First-principles data

InMg2Y3 (space group P4/mmm) was studied in HSE06 hybrid DFT (remark: doubtful: it includes the strain energy of another functional's geometry), where its heat of formation equals -0.3 eV/atom.

Li3Ta2NbO9 (space group Cmmm) was studied in SevenNet-l3i5 (machine-learned potential), where its volume equals 13 Å³ per atom.

Sr2AuSb (space group Fm-3m) was studied in r2SCAN meta-GGA, where its unit cell dimension a equals 7.888 Å, its mass per unit volume equals 6.684 g/cm³, its average nearest-neighbor distance equals 3.416 Å and its shortest interatomic distance involving Au equals 3.416 Å.

NbNaTe2 (space group P-6m2) was studied in PET-OMat-S (machine-learned potential), where its heat of formation equals -0.6 eV/atom.

ScPt2Ga (space group I4/mmm) was studied in DFT (PBEsol), where its bulk modulus B_0 equals 180 GPa.

Within r2SCAN meta-GGA, AlMg2Zn3Y3La3 (space group Imm2) is found to have a volume of 26 Å³ per atom.

Within PET-MAD-S 1.6 (machine-learned potential), In3PAs2 (space group I-4m2) is found to have a minimum optical phonon frequency ω_min at the Γ point (imaginary modes negative) of 52.37 cm⁻¹, a κ_l,avg (300 K) of 27.01 W/(m·K), a lattice contribution to the thermal conductivity normal to the c axis at 300 K of 29.12 W/(m·K), a κ_L,c(300 K) of 22.78 W/(m·K) and an isotopically pure lattice thermal conductivity κ_pure at 300 K, averaged over x, y and z of 27.05 W/(m·K).

Ni5SiAs (space group P4/mmm) (+1% [001] uniaxial strain, lateral dimensions fixed) was studied in r2SCAN meta-GGA, where its minimum optical phonon frequency ω_min at the Γ point (imaginary modes negative) equals 145.5 cm⁻¹.

Within PET-OMAD-S (machine-learned potential), CdBe4S5 (space group I-4m2) is found to have a heat of formation of -1.0 eV/atom.

SnAuPd2 (space group Fm-3m) was studied in PBEsol+DMFT, where its maximum PM-phase persistent d-shell moment equals 0.002 μB, its largest equal-time local magnetic moment of any d shell equals 0.671 μB and its QP mass enhancement equals 1.017.

Within r2SCAN meta-GGA, PtMoNbTi (space group F-43m) is found to have a D(E) averaged from about 0.2 eV below to about 0.2 eV above E_F of 0.915 states/eV per atom and a mean Fermi speed of 3.340 10⁵ m/s.

Within SCAN, SnPtS2Te2 (space group P3m1) (-1% biaxial strain in the (0001) plane) is found to have a D(E) averaged from about 0.2 eV below to about 0.2 eV above E_F of 0.238 states/eV per atom.

Within SCAN+rVV10, BiCaBaF (space group P4/nmm) is found to have a theoretical electronic band gap of 1.2 eV.

PdV2CaO8 (space group P-3) was studied in r2SCAN meta-GGA, where its minimum optical phonon frequency ω_min at the Γ point (imaginary modes negative) equals -52.17 cm⁻¹, its mean clamped-ion dielectric constant equals 5.513 and its direction-averaged n(0) equals 2.348.

AlLiSe2O8 (space group C2/m) was studied in r2SCAN meta-GGA, where its average distance from the Li site to its 2 nearest neighbors equals 1.983 Å.

Within DFT (PBEsol), Hf3NbCN3 (space group P4/mmm) is found to have a heat of formation of -1.6 eV/atom.